Calculated properties

When tin(II) metaphosphate in P21/c, no. 14 is calculated with r2SCAN+SOC, the valence spin splitting is 0.00 meV, the valence spin splitting coefficient α is 0.00 eV Å, the conduction spin splitting is 0.00 meV and the conduction spin splitting coefficient α is 0.00 eV Å.